Simulation summary

According to harmonic transition-state theory on RPBE//rev-vdW-DF2, the fragmentation of surface-bound MoO₂(NH₂)Cl into surface-bound MoO₂Cl and NH₂ on the (001) face of beta-Mo₂N terminated by molybdenum and nitrogen has a log10 of the forward rate constant in s⁻¹ (200 °C) of 3.8, a log10 of the forward rate constant in s⁻¹ (300 °C) of 5.4, a log10 of the forward rate constant in s⁻¹ (400 °C) of 6.6 and a log10 of the backward rate constant in s⁻¹ (300 °C, per site at unit coverages) of 11.5.

At the harmonic transition-state theory on r²SCAN+rVV10//rev-vdW-DF2 level, MoCl₅* + Si* → MoCl₄* + SiCl* on Mo(321) (remark: the same calculation in rev-vdW-DF2 missed its lab check on barriers; the barrier may be far too high, as the path may not begin at the reactant's lowest pose; only an estimate, as no saddle converged) shows a log10 of the forward rate constant in s⁻¹ (200 °C, per site at unit coverages) of -11.4, a log10 of the forward rate constant in s⁻¹ (300 °C, per site at unit coverages) of -7.1, a log10 of the forward rate constant in s⁻¹ (400 °C, per site at unit coverages) of -4.0 and a log10 of the backward rate constant in s⁻¹ (300 °C, per site at unit coverages) of -6.0.

According to harmonic transition-state theory on optB88-vdW//rev-vdW-DF2, the reaction NHNH* → 2 NH* on Cu(111) (remark: the same calculation in rev-vdW-DF2 missed its lab check on barriers) has a log10 of the forward rate constant in s⁻¹ (200 °C) of 5.8, a log10 of the forward rate constant in s⁻¹ (300 °C) of 7.0, a log10 of the forward rate constant in s⁻¹ (400 °C) of 7.9, a log10 of the backward rate constant in s⁻¹ (300 °C, per site at unit coverages) of -1.0 and a log10 of the reaction probability per collision from the gas (300 °C) of -2.2.

At the harmonic transition-state theory on r²SCAN+rVV10//rev-vdW-DF2 level, amidine formation on Rh(111) via Me-amd(ad) + HCOOH(ad) → HMe-amd(ad) + HCOO(ad) (HMe-amd: N,N'-dimethylacetamidine, Me-amd: N,N'-dimethylacetamidinate) (remark: the same calculation in rev-vdW-DF2 missed its lab check on barriers; the slab's lower magnetic state isn't used) shows a log10 of the forward rate constant in s⁻¹ (200 °C, per site at unit coverages) of 10.0, a log10 of the forward rate constant in s⁻¹ (300 °C, per site at unit coverages) of 10.3, a log10 of the forward rate constant in s⁻¹ (400 °C, per site at unit coverages) of 10.5 and a log10 of the backward rate constant in s⁻¹ (300 °C, per site at unit coverages) of 6.8.

According to harmonic transition-state theory on RPBE//rev-vdW-DF2, CH₂CCHCCH₂* → CH₂CCHCCH* + H* on Al/Ni-terminated NiAl(110) has a log10 of the forward rate constant in s⁻¹ (200 °C) of 1.7, a log10 of the forward rate constant in s⁻¹ (300 °C) of 3.7, a log10 of the forward rate constant in s⁻¹ (400 °C) of 5.1 and a log10 of the backward rate constant in s⁻¹ (300 °C, per site at unit coverages) of 5.1.

According to harmonic transition-state theory on rev-vdW-DF2, H transfer to the surface (SiH₃Cl* → SiH₂Cl* + H*) on the Si-terminated C54-TiSi₂(111) slab with a preadsorbed Si adlayer of 8.8 atoms nm⁻² (1.36 nm² cell) (remark: this method missed its lab check on clean surfaces' barriers) has a log10 of the forward rate constant in s⁻¹ (200 °C) of 2.4, a log10 of the forward rate constant in s⁻¹ (300 °C) of 4.0, a log10 of the forward rate constant in s⁻¹ (400 °C) of 5.1, a log10 of the backward rate constant in s⁻¹ (300 °C, per site at unit coverages) of 0.3 and a log10 of the reaction probability per collision from the gas (300 °C) of -8.4.

At the harmonic transition-state theory on rev-vdW-DF2 level, the elementary step CCH₂CHCCCH₂CHC* + * → CCHCH₂CCCHCHC* + H* on Ir(111) (remark: this method missed its lab check on barriers) shows a log10 of the forward rate constant in s⁻¹ (200 °C) of 4.7, a log10 of the forward rate constant in s⁻¹ (300 °C) of 6.2, a log10 of the forward rate constant in s⁻¹ (400 °C) of 7.3 and a log10 of the backward rate constant in s⁻¹ (300 °C, per site at unit coverages) of 3.1.

At the harmonic transition-state theory on r²SCAN+rVV10//rev-vdW-DF2 level, the reaction Al(C2H5)Br2* → AlBr2* + C2H5* on Al-terminated Al3Ta(110) (remark: the same calculation in rev-vdW-DF2 missed its lab check on barriers; the saddle is mainly another motion than the bond's breaking) shows a log10 of the forward rate constant in s⁻¹ (200 °C) of 4.9, a log10 of the forward rate constant in s⁻¹ (300 °C) of 6.2, a log10 of the forward rate constant in s⁻¹ (400 °C) of 7.0, a log10 of the backward rate constant in s⁻¹ (300 °C, per site at unit coverages) of 11.1 and a log10 of the reaction probability per collision from the gas (300 °C) of 0.0.

According to harmonic transition-state theory on RPBE//rev-vdW-DF2, the reaction Rh(C2H5)* → Rh* + C2H5* on Al/Rh-terminated RhAl(110) has a log10 of the forward rate constant in s⁻¹ (200 °C) of 2.3, a log10 of the forward rate constant in s⁻¹ (300 °C) of 4.2, a log10 of the forward rate constant in s⁻¹ (400 °C) of 5.5 and a log10 of the backward rate constant in s⁻¹ (300 °C, per site at unit coverages) of 8.4.

According to harmonic transition-state theory on r²SCAN+rVV10//rev-vdW-DF2, decomposition of surface-bound RuCl₂(CO) to RuCl(CO)* and Cl* on Ru/Si-terminated CsCl-type RuSi (110) (remark: the same calculation in rev-vdW-DF2 missed its lab check on barriers; the saddle has no imaginary mode on a rigid slab) has a log10 of the forward rate constant in s⁻¹ (200 °C) of 10.5, a log10 of the forward rate constant in s⁻¹ (300 °C) of 11.0, a log10 of the forward rate constant in s⁻¹ (400 °C) of 11.3 and a log10 of the backward rate constant in s⁻¹ (300 °C, per site at unit coverages) of 11.3.

At the harmonic transition-state theory on rev-vdW-DF2 level, decomposition of adsorbed RuCl(CO)₂ to adsorbed RuCl(CO) and adsorbed CO on the Ru(0001) surface (remark: this method missed its lab check on barriers) shows a log10 of the forward rate constant in s⁻¹ (200 °C) of 11.7, a log10 of the forward rate constant in s⁻¹ (300 °C) of 11.9, a log10 of the forward rate constant in s⁻¹ (400 °C) of 12.0 and a log10 of the backward rate constant in s⁻¹ (300 °C, per site at unit coverages) of 7.5.

At the harmonic transition-state theory on r²SCAN+rVV10//rev-vdW-DF2 level, splitting of Ir(CH₂CHCH₂)(CH₂CHCH)* into Ir(CH₂CHCH₂)* + CH₂CHCH* on the mixed aluminum/iridium-terminated IrAl(110) surface (remark: the same calculation in rev-vdW-DF2 missed its lab check on barriers) shows a log10 of the forward rate constant in s⁻¹ (200 °C) of -0.9, a log10 of the forward rate constant in s⁻¹ (300 °C) of 1.7, a log10 of the forward rate constant in s⁻¹ (400 °C) of 3.5 and a log10 of the backward rate constant in s⁻¹ (300 °C, per site at unit coverages) of 9.3.

At the harmonic transition-state theory on optB88-vdW//rev-vdW-DF2 level, the ScI₃ + AlI₂ → AlI₃ + ScI₂ reaction with all species adsorbed on Al/Sc-terminated Al₃Sc(111) (remark: the same calculation in rev-vdW-DF2 missed its lab check on barriers; the barrier may be too low, as DFT didn't follow the whole path; a lower minimum lies just before the saddle) shows a log10 of the forward rate constant in s⁻¹ (200 °C, per site at unit coverages) of 5.4, a log10 of the forward rate constant in s⁻¹ (300 °C, per site at unit coverages) of 6.8 and a log10 of the forward rate constant in s⁻¹ (400 °C, per site at unit coverages) of 7.8.

At the harmonic transition-state theory on r²SCAN+rVV10//rev-vdW-DF2 level, the step CoCl* + H* ⟶ HCl* + Co* on the mixed Co/Si-terminated CoSi₂(110) slab (remark: the same calculation in rev-vdW-DF2 missed its lab check on barriers) shows a log10 of the forward rate constant in s⁻¹ (200 °C, per site at unit coverages) of 3.7, a log10 of the forward rate constant in s⁻¹ (300 °C, per site at unit coverages) of 5.3, a log10 of the forward rate constant in s⁻¹ (400 °C, per site at unit coverages) of 6.5 and a log10 of the backward rate constant in s⁻¹ (300 °C, per site at unit coverages) of 11.3.

According to harmonic transition-state theory on rev-vdW-DF2, the elementary step CCCCC* → CCCC* + C* on Mo₃Si(110) with Si termination (remark: this method missed its lab check on barriers; the barrier may be far too high, as the path may not begin at the reactant's lowest pose) has a log10 of the forward rate constant in s⁻¹ (200 °C) of -1.2, a log10 of the forward rate constant in s⁻¹ (300 °C) of 1.3, a log10 of the forward rate constant in s⁻¹ (400 °C) of 3.0 and a log10 of the backward rate constant in s⁻¹ (300 °C, per site at unit coverages) of 9.3.

At the harmonic transition-state theory on RPBE//rev-vdW-DF2 level, cleavage of hydrogen from surface-bound H₂O, with OH and H both staying adsorbed, on NiSi₂(111) terminated by silicon shows a log10 of the forward rate constant in s⁻¹ (200 °C) of 7.5, a log10 of the forward rate constant in s⁻¹ (300 °C) of 8.3, a log10 of the forward rate constant in s⁻¹ (400 °C) of 8.9, a log10 of the backward rate constant in s⁻¹ (300 °C, per site at unit coverages) of -2.0 and a log10 of the reaction probability per collision from the gas (300 °C) of -7.5.